First-principles data

Calculations on trigonal Cs2Th2As3 in P-3m1, #164 with rev-vdW-DF2 yield a cell volume per atom of 39 A^3/atom.